{"formula": "Ba2HgBi2", "sg": "Ibam", "xc": "SevenNet-l3i5 (machine-learned potential)", "remark": "without LO-TO splitting", "highest Γ-point phonon frequency [1/cm]": 92}
{"formula": "C4H6I2N2Zn", "sg": "Cmcm", "case": "at 2 GPa", "xc": "HSE06+D3(BJ)", "remark": "without LO-TO splitting", "highest Γ-point phonon frequency [1/cm]": 3222}
{"formula": "Zr3Ru3GeSi2", "sg": "P-62m, No. 189", "xc": "DFT (PBEsol)", "remark": "without LO-TO splitting", "highest Γ-point phonon frequency [1/cm]": 379}
{"formula": "Ge2SSe3", "sg": "Cm, No. 8", "xc": "rVV10", "remark": "without LO-TO splitting", "highest Γ-point phonon frequency [1/cm]": 374}
{"formula": "Li4UO5", "sg": "I4/m, No. 87", "case": "under biaxial strain of +2.25% in the (001) plane, other dimensions fixed", "xc": "MACE-MPA-0 (machine-learned potential)", "remark": "without LO-TO splitting", "highest Γ-point phonon frequency [1/cm]": 686}
{"formula": "Ge2N2O", "sg": "Imm2, No. 44", "case": "under biaxial strain of +2% in the (100) plane", "xc": "DFT (PBEsol)", "remark": "without LO-TO splitting", "highest Γ-point phonon frequency [1/cm]": 869}
{"formula": "Np", "sg": "P4/nmm, No. 129", "xc": "r2SCAN meta-GGA", "remark": "without LO-TO splitting", "highest Γ-point phonon frequency [1/cm]": 151}
{"formula": "Zr4Pt4SiGe3", "sg": "Pm, No. 6", "xc": "DFT (PBEsol)", "remark": "without LO-TO splitting", "highest Γ-point phonon frequency [1/cm]": 372}
{"formula": "B2 CuTi", "sg": "Pm-3m", "xc": "PET-OMat-S (machine-learned potential)", "remark": "without LO-TO splitting", "highest Γ-point phonon frequency [1/cm]": 205}
{"formula": "EuCo4Sb3", "sg": "P4/mmm, No. 123", "xc": "MACE-MPA-0 (machine-learned potential)", "remark": "without LO-TO splitting", "highest Γ-point phonon frequency [1/cm]": 233}
{"formula": "HfTi2Ta2N5", "sg": "R-3m, No. 166", "xc": "PET-OMat-S (machine-learned potential)", "remark": "without LO-TO splitting", "highest Γ-point phonon frequency [1/cm]": 542}
{"formula": "In2AlN2As", "sg": "P3m1, No. 156", "xc": "PET-OMat-S (machine-learned potential)", "remark": "without LO-TO splitting", "highest Γ-point phonon frequency [1/cm]": 716}
{"formula": "HfTiO4", "sg": "P-42_1m, No. 113", "case": "under biaxial strain of -0.8% in the (001) plane", "xc": "DFT (PBEsol)", "remark": "without LO-TO splitting", "highest Γ-point phonon frequency [1/cm]": 816}
{"formula": "TaCoSi", "sg": "R-3m, No. 166", "xc": "DFT (PBEsol)", "remark": "without LO-TO splitting", "highest Γ-point phonon frequency [1/cm]": 348}
{"formula": "TiTa2Fe3", "sg": "P4/mmm, No. 123", "xc": "DFT (PBEsol)", "remark": "without LO-TO splitting", "highest Γ-point phonon frequency [1/cm]": 284}
{"formula": "Rh4AgCu", "sg": "Amm2, No. 38", "xc": "DFT (PBEsol)", "remark": "without LO-TO splitting", "highest Γ-point phonon frequency [1/cm]": 237}
{"formula": "LaRuFeSi2", "sg": "I-4m2, No. 119", "xc": "HSE06 hybrid DFT", "remark": "without LO-TO splitting", "highest Γ-point phonon frequency [1/cm]": 450}
{"formula": "MnGa2Al6", "sg": "P-62m, No. 189", "xc": "PET-OMat-S (machine-learned potential)", "remark": "without LO-TO splitting", "highest Γ-point phonon frequency [1/cm]": 314}
{"formula": "BiInSe2Te", "sg": "R-3m, No. 166", "xc": "PET-OMat-S+D3(BJ) (machine-learned potential)", "remark": "without LO-TO splitting", "highest Γ-point phonon frequency [1/cm]": 181}
{"formula": "Bi2RuNiO6", "sg": "P4/mmm, No. 123", "xc": "MACE-MPA-0 (machine-learned potential)", "remark": "without LO-TO splitting", "highest Γ-point phonon frequency [1/cm]": 707}
{"formula": "TiCo5Ni4", "sg": "P4/mmm, No. 123", "xc": "PET-OMat-S (machine-learned potential)", "remark": "without LO-TO splitting", "highest Γ-point phonon frequency [1/cm]": 255}
{"formula": "LaGa2", "sg": "P6/mmm, No. 191", "case": "[1-100] axis strained uniaxially by -1%", "xc": "DFT (PBEsol)", "remark": "without LO-TO splitting", "highest Γ-point phonon frequency [1/cm]": 252}
{"formula": "K4Te3Se", "sg": "Pm, No. 6", "xc": "DFT (PBEsol)", "remark": "without LO-TO splitting", "highest Γ-point phonon frequency [1/cm]": 174}
{"formula": "Ag3InSe2", "sg": "R32, No. 155", "xc": "SevenNet-l3i5 (machine-learned potential)", "remark": "without LO-TO splitting", "highest Γ-point phonon frequency [1/cm]": 145}
{"formula": "La2AgAuIn4", "sg": "Amm2, No. 38", "xc": "DFT (PBEsol)", "remark": "without LO-TO splitting", "highest Γ-point phonon frequency [1/cm]": 162}
{"formula": "AlB2-type TaB2", "sg": "P6/mmm, No. 191", "case": "[11-20] axis strained uniaxially by +3.6%", "xc": "r2SCAN meta-GGA", "remark": "without LO-TO splitting", "highest Γ-point phonon frequency [1/cm]": 795}
{"formula": "Sc4Ag2NiAl", "sg": "R-3m, No. 166", "xc": "SevenNet-0 (machine-learned potential)", "remark": "without LO-TO splitting", "highest Γ-point phonon frequency [1/cm]": 214}
{"formula": "Sr6SbP5", "sg": "P31m, No. 157", "xc": "PET-OMat-S (machine-learned potential)", "remark": "without LO-TO splitting", "highest Γ-point phonon frequency [1/cm]": 332}
{"formula": "W3CAs", "sg": "Cmcm, No. 63", "xc": "DFT (PBEsol)", "remark": "without LO-TO splitting", "highest Γ-point phonon frequency [1/cm]": 829}
{"formula": "Mg2Zn5S7", "sg": "R3m, No. 160", "xc": "PET-OMAD-S (machine-learned potential)", "remark": "without LO-TO splitting", "highest Γ-point phonon frequency [1/cm]": 410}
{"formula": "HfZr4Zn5", "sg": "P4/mmm, No. 123", "xc": "HSE06 hybrid DFT", "remark": "without LO-TO splitting", "highest Γ-point phonon frequency [1/cm]": 199}
{"formula": "SbO2IF8", "sg": "P2_1/c, No. 14", "case": "at a pressure of 2 GPa", "xc": "r2SCAN+D3(BJ)", "remark": "without LO-TO splitting", "highest Γ-point phonon frequency [1/cm]": 851}